gaseous n-C6H14, name: hexane by G0W0@ωB97X-D3(BJ)//ωB97X-D3(BJ) (remark: not checked against measurements) → binding energy of occupied level 16 (counted from the highest, with levels of like energy grouped) 21.1 eV, binding energy of occupied level 17 (counted from the highest, with levels of like energy grouped) 23.0 eV, binding energy of occupied level 18 (counted from the highest, with levels of like energy grouped) 24.6 eV, binding energy of occupied level 19 (counted from the highest, with levels of like energy grouped) 25.5 eV